intermetallic Nb6IrAu(321) (space group Pm-3) by r2SCAN meta-GGA → work function 3.92 eV